DFT results

Compound, Case, Theory, Remark, "Infrared intensity I_⊥ (per cell, field perpendicular to the surface plane) [km/mol]"
hydroxylated (101) face of α-cristobalite SiO₂ with 4.9 OH nm⁻² present as single silanols, "band of the O-H stretch of weakly hydrogen-bonded OH bonded to Si (the lower in wavenumber of 2 such; one mode per cell) at the reacting site after the step O-SiMe3* + AlMe3 → O-AlMe2* + SiMe4 (earlier: SiMe3(NMe2) binds at O-H and loses NMe2 as HNMe2), 1.6 nm² cell", r2SCAN+rVV10, not checked against measurements; the product may have lower forms, 96